Calculated properties

Ba₂SrNBi (P4/mmm), V_Sr (q = 0) center, 30-site supercell | PBEsol+D3(BJ) | calculated E_gap (HOMO-LUMO): 0.000 eV